Computed values

HfZrO$_{4}$ (Cmmm), point defect Pt$_\text{Zr}$; r2SCAN (remark: this charge state isn't settled); distance from the Pt atom to its nearest neighbour, O (charge -2) 2.07 Å; displacement of the Pt atom from the lattice site (charge -2) 0.00 Å
AlN:Mg,Hf (8.33 and 8.33 cat%, respectively), layered hexagonal structure with the layers fixed flat, clamped to the wurtzite phase's (0001) plane at -2% biaxial strain, one quasi-random Al40Mg4Hf4N48 cell; r2SCAN (remark: the same calculation in HSE06 missed its lab check); theoretical band gap (counting any defect levels) 2.44 eV
TiSi2 (Cmcm), dissolved Hf, rich limits set by the pure elements or spontaneous vacancies, ignoring other compounds; PBEsol on r2SCAN geometries (remark: the same calculation in r2SCAN missed its lab check); equilibrium activation energy of diffusion by Ti vacancies, from its most stable site (Ti-rich) 8.69 eV; equilibrium activation energy of diffusion by Ti vacancies, from its most stable site (Si-rich) 6.61 eV
the aqueous cleavage of the Al-P bond of AlCl2(H2O)-PH2 (a cluster model of AlP) by HF, 3 further explicit waters, etchant at 1 mol/L, a path on which the metal first binds the new group; r2SCAN-D4/SMD//B3LYP-D4 (remark: this method missed its lab check; in ωB97M-V/SMD it lies below a neighboring minimum, so is no barrier from that side; includes the metal's uptake of water; the metal may hold too few waters); Gibbs energy of the third transition state relative to the separated reactants (Al-P breaks, 25 °C) -99.5 kJ/mol
uncovered monoclinic ZrO$_{2}$ ($\bar{1}$11), ligand transfer O* + COF2 → O-COF* + F*, which hands F to a top Zr atom (originally bonded to 6 O), 1.33 nm² cell; HSE06-D3(BJ)//r2SCAN+rVV10 (remark: not checked against measurements); adsorption energy before reaction (negative if bound) -1.85 eV; reaction energy (from the separated reactants to the product, at the best site found) -3.00 eV
NiCp2 adsorbed on bare Rh(111), coverage 1.01 per nm², intact; r2SCAN+rVV10 (remark: partly dissociated, with a bond stretched by over 18%); deformation energy of the surface 0.76 eV
antipolar orthorhombic (Pbca) HfO2 with Mg on 6.25% of the cation sites and Nb on 12.5% of the cation sites, stress-free, one quasi-random Hf26Nb4Mg2O64 cell; LDA (remark: not checked against measurements); shortest edge of the pseudocubic cell 4.925 Å; middle edge of the pseudocubic cell 4.985 Å; longest edge of the pseudocubic cell 5.156 Å
θ-Al$_{2}$O$_{3}$ (C2/m), V$_\text{O}$–Mg$_\text{Al}$ pair, charge 0, spin 1/2, on the O site with 3 Al at a mean 1.83 Å and the Al site with 6 O at a mean 1.93 Å, about C1 symmetry, nucleus: Al with 5 O at 1.85 to 1.91 Å, 3.45 Å from the atom with the most spin; HSE06 (remark: this charge is never the stable one; the isotropic part lacks core polarization); isotropic ²⁷Al hyperfine coupling a 42.4 MHz; axial ²⁷Al hyperfine coupling b (A∥ = a + 2b) 5.81 MHz
the aqueous cleavage of the Si-O bond of SiH2(GeH3)-OH (a cluster model of SiGe) by F⁻, 3 further explicit waters, etchant at 1 mol/L, associative path; PBE0-D3(BJ)/SMD//B3LYP-D4 (remark: this method missed its lab check; rough, as its top isn't a saddle); Gibbs energy barrier at 25 °C (largest rise from the reactants or any minimum reached first) 82.0 kJ/mol; log10 of the Eyring rate per bond in s⁻¹ (25 °C, 1 mol/L of etchant) -1.6
MoF$_{5}$ adsorbed on silicon-terminated Mo$_{3}$Si(110) after deposition of 8.9 at./nm² of silicon, 1.35 nm² cell; r2SCAN+rVV10//rev-vdW-DF2 (remark: the same calculation in rev-vdW-DF2 missed its lab check on clean surfaces; an adsorbed state may be short-lived); change in adsorption energy from the clean surface (positive if weaker) 0.72 eV
adsorbed F atom on the mixed Al–Rh termination of RhAl(110) in the presence of preadsorbed Cl (3.0 atoms nm⁻²), 1.01 nm² cell; rev-vdW-DF2; net Bader charge on the adsorbate -0.86 e; work function change on adsorption 0.18 eV; highest harmonic wavenumber of the adsorbate 529 cm-1
hafnon (HfSiO$_{4}$), point defect N$_\text{O}$, net spin 0 μB at charge +1 and 1 μB at charge 0; DD-r2SCAN (remark: one charge is never the lowest (negative U); the same atoms are lower as another defect; the spin is unsure; a lower electronic state was found; one vibration describes it poorly; from an extrapolated curve; such barriers missed their lab check, and real ones can be far lower); classical capture barrier from the configuration-coordinate curves (electron capture at charge +1) 0.29 eV